Calculated properties

crystal; symmetry; case; functional; remark; result
(100) MgPb surface; Pmma; 10.7 Å slab; PBEsol; -; "⟨d_NN⟩ 3.142 Å; extent of the slab's atomic coordinates along the surface normal 7.862 Å; separation of the closest pair of atoms 3.123 Å"
(10-10) Cu2InGaO4 surface; P-3m1; 13.6 Å slab; PBEsol; -; "⟨d_NN⟩ 1.889 Å; extent of the slab's atomic coordinates along the surface normal 13.22 Å; separation of the closest pair of atoms 1.818 Å"
(100) CaZn2Ge2 surface; P4/nmm; 6.3 Å slab; PBEsol; -; "⟨d_NN⟩ 2.629 Å; extent of the slab's atomic coordinates along the surface normal 4.657 Å; separation of the closest pair of atoms 2.454 Å"
AgCuIn6; C2/m; (110) surface, 3.9 Å film; PBEsol; -; "⟨d_NN⟩ 2.659 Å; extent of the slab's atomic coordinates along the surface normal 3.374 Å; separation of the closest pair of atoms 2.551 Å"
BiSbSeTe2; P2_1/m; ultrathin sheet, number of layers: 2; r²SCAN+D3(BJ); -; "⟨d_NN⟩ 2.964 Å; thickness d from the bottommost to the topmost atom 17.40 Å; mean interlayer d-spacing 10.25 Å"
(11-20) Mg4TeSe3 surface; R3m; 6.5 Å slab; PBE; -; "⟨d_NN⟩ 2.566 Å; extent of the slab's atomic coordinates along the surface normal 5.030 Å; separation of the closest pair of atoms 2.512 Å"
(010) Fe2SbAsS2 surface; P-1; 16.1 Å slab; PBEsol; doubtful; "⟨d_NN⟩ 2.239 Å; extent of the slab's atomic coordinates along the surface normal 14.65 Å; separation of the closest pair of atoms 2.120 Å"
(110) rocksalt CsCl surface; Fm-3m; 12.2 Å slab; PBEsol; -; "⟨d_NN⟩ 3.367 Å; extent of the slab's atomic coordinates along the surface normal 9.590 Å; separation of the closest pair of atoms 3.347 Å"
Si2CGe; P3m1; (11-20) surface, 3.5 Å film; PBEsol; -; "⟨d_NN⟩ 1.922 Å; extent of the slab's atomic coordinates along the surface normal 3.266 Å; separation of the closest pair of atoms 1.743 Å"
(11-20) LiCaAlF6 surface; P312; 10.0 Å slab; PBEsol; -; "⟨d_NN⟩ 1.837 Å; extent of the slab's atomic coordinates along the surface normal 9.575 Å; separation of the closest pair of atoms 1.720 Å"
(010) CoNiGeSi surface; Pmc2_1; 17.2 Å slab; LDA; -; "⟨d_NN⟩ 2.248 Å; extent of the slab's atomic coordinates along the surface normal 16.05 Å; separation of the closest pair of atoms 2.176 Å"
(010) HfTiS4 surface; Cmmm; 16.8 Å slab; r²SCAN; -; "⟨d_NN⟩ 2.379 Å; extent of the slab's atomic coordinates along the surface normal 16.39 Å; separation of the closest pair of atoms 2.295 Å"